r2SCAN ΔSCF on r2SCAN+rVV10 geometries run on bare TiN(100) surface, C atom (in C5H5; bonded to H and 2 C, and to Ti of the surface; one of 2 alike) of the adsorbed product of the step RuCp2 → Ru(C5H5)* + C5H5*, areal coverage of 0.86 per square nanometer (remark: not checked against measurements; the product may have lower forms) finished: vacuum-referenced C 1s binding-energy shift (work function of the adsorbate-free surface added) vs. C bonded to H, 2 C and Ru in gas-phase bis(cyclopentadienyl)ruthenium = -2.96 eV, initial-state part of the C 1s shift (relative to C bonded to H, 2 C and Ru in gaseous RuCp2, after adding the adsorbate-free surface's work function) = -0.99 eV, final-state (screening) part of the C 1s shift (relative to C bonded to H, 2 C and Ru in gaseous RuCp2, after adding the adsorbate-free surface's work function) = -1.97 eV